Computed values

Task: estimate the B3LYP-D3(BJ) result for HF with TFA additive at 255 °C, 7000 Pa (remark: the pressure is the additive's, beside 1,000 Pa of HF).
Answer: helper's saddle energy on nitride -0.45 eV and helper's saddle energy on oxide 0.26 eV